1. gas-phase dissociation LaCl2(OtBu) → LaCl(OtBu) + Cl: ωB97M-V//ωB97X-D3(BJ) (remark: not checked against measurements) bond dissociation energy at 0 K 5.39 eV
2. gas-phase dissociation FeCpCl → FeCp + Cl: CCSD(T)//ωB97X-D3(BJ) (remark: not checked against measurements; a ground state's spin is unsure) bond dissociation energy at 0 K 4.75 eV
3. gas-phase dissociation InCpCl2 → InCl2 + Cp: CCSD(T)//ωB97X-D3(BJ) (remark: not checked against measurements) bond dissociation energy at 0 K 2.28 eV
4. gas-phase decomplexation of tetrahydrofuran from Pt(CO)$_{2}$(thf), thf: tetrahydrofuran: r2SCAN-D4//ωB97X-D3(BJ) (remark: not checked against measurements) bond dissociation energy at 0 K 0.44 eV
5. gas-phase dissociation InMe(Me-amd) → In(Me-amd) + CH3, Me-amd: N,N'-dimethylacetamidinato: CCSD(T)//ωB97X-D3(BJ) (remark: not checked against measurements) bond dissociation energy at 0 K 0.87 eV
6. gas-phase AsH$_{2}$[N(Si(CH3)3)2] → AsH$_{2}$ + N(Si(CH3)3)2, hmds: bis(trimethylsilyl)amido: PBE0-D3(BJ)//ωB97X-D3(BJ) (remark: not checked against measurements) bond dissociation energy at 0 K 2.84 eV
7. gas-phase dissociation MnCp(CO)(SMe2) → Mn(CO)(SMe2) + Cp: PBE0-D3(BJ)//ωB97X-D3(BJ) (remark: not checked against measurements) bond dissociation energy at 0 K 3.53 eV
8. gas-phase dissociation Nb(SiMe3)F4 → Nb(SiMe3)F3 + F: ωB97M-V//ωB97X-D3(BJ) (remark: not checked against measurements) bond dissociation energy at 0 K 5.34 eV